Computed values

Sr2Pt3AuZn4 in P-4m2 | DFT (r2SCAN) | principal component of the electric field gradient at the gold site 24.8 ×10²¹ V/m² | Au quadrupolar asymmetry parameter ηQ 0.00
KHgRhF6 in Imma, orthorhombic | DFT (r2SCAN) | K quadrupolar asymmetry parameter ηQ 0.27 | principal component of the electric field gradient at the mercury site 27.7 ×10²¹ V/m² | Hg quadrupolar asymmetry parameter ηQ 0.39
scheelite-type SrWO4, W self-interstitial, under the most favorable growth conditions for the defect | r2SCAN with HSE06 band edges (remark: further charges may be stable) | E_form at the VBM (q = +1) 0.96 eV
TaV4Ga3 in Immm, orthorhombic | r2SCAN+SOC | magnetic anisotropy energy density 0.028 MJ/m³ | anisotropy energy E_ani 0.010 meV per magnetic atom
WMo2Se6 in P3m1, trigonal | r2SCAN+SOC (remark: The undoped crystal's own electrons and holes change the coefficient by 10 μV/K or more up to 10¹⁸ per cm³ at 900 K, and the second set's often at heavier doping and lower temperature too. Those values hang on the gap, and on giving electrons and holes the same relaxation time. r2SCAN usually makes a gap too narrow. HSE06 gives these bands a gap of 1.30 eV) | intrinsic electrical conductivity in the c direction divided by the relaxation time at 600 K 0.00013 ×10¹⁸ per Ω m s | intrinsic electrical conductivity in the c direction divided by the relaxation time at 900 K 0.0053 ×10¹⁸ per Ω m s
SrRh2Ir in R-3m | DFT (r2SCAN) | principal component of the electric field gradient at the rhodium site -1.71 ×10²¹ V/m² | Rh quadrupolar asymmetry parameter ηQ 0.76
CaIn2As2 in R-3m, rhombohedral, electrons in the conduction band | r2SCAN+SOC (remark: The undoped crystal's own electrons and holes change the coefficient by 10 μV/K or more up to 10¹⁸ per cm³ at 600 K and up to 10¹⁹ at 900 K, and the second set's often at heavier doping and lower temperature too. Those values hang on the gap, and on giving electrons and holes the same relaxation time. r2SCAN usually makes a gap too narrow. HSE06 gives these bands a gap of 0.44 eV) | peak τ-scaled power factor σS²/τ at 900 K under the constraint abs(S) ≥ 100 μV K⁻¹ 44 ×10¹⁰ W/(m K² s)
CaYAuSe3 in P21/m, monoclinic, 197Au Mössbauer parameters | DFT (r2SCAN) | QS(Au) 2.34 mm/s | principal component of the electric field gradient at the gold site 21.9 ×10²¹ V/m² | Au quadrupolar asymmetry parameter ηQ 0.19
Zn (0001) contact to 1L-PbI2 | r2SCAN+rVV10 with HSE06 band edges (remark: this method failed a lab check: a barrier's change between two contacts, against spectra) | n-type Schottky barrier height -0.117 eV
amorphous Sc0.8Ho0.2O1.09N0.27 on monolayer WSe2 | DFT (r2SCAN) (remark: a learned potential made the glass; this method failed its lab check) | insulator density 4.913 g/cc | high-frequency dielectric constant of the insulator 4.816
alpha-LiSiON | DFT (r2SCAN) (remark: signs depend on the cell's orientation) | SHG tensor component d32 0.30 pm/V | SHG tensor component d31 0.29 pm/V | SHG tensor component d33 0.23 pm/V
Zr2IrGa2 in P4/mbm, tetragonal | DFT (r2SCAN) | principal component of the electric field gradient at the iridium site 14.9 ×10²¹ V/m² | Ir quadrupolar asymmetry parameter ηQ 0.00
Sc3IrGa3 in C2/m, monoclinic | DFT (r2SCAN) | principal component of the electric field gradient at the iridium site -19.9 ×10²¹ V/m² | Ir quadrupolar asymmetry parameter ηQ 0.52 | Ir NQCC (absolute value) 392 MHz | highest NQR transition frequency for Ir 204 MHz
V4InGaN2 in P-6m2, hexagonal | r2SCAN+SOC | In orbital moment for magnetization along the c axis -0.003 μ_B | orbital moment of In for a-axis magnetisation -0.001 μ_B
Sr2ScIrO6 in C2/m | DFT (r2SCAN) | spin-wave stiffness constant D 266 meV Å² | exchange stiffness parameter 1.7 pJ/m
a-Si42.86N57.14, Se-for-Si substitution | hybrid DFT (HSE06) (remark: this method failed its lab check in oxides; a learned potential made the glass) | SD of the (+2/+1) level above EV over sites 0.54 eV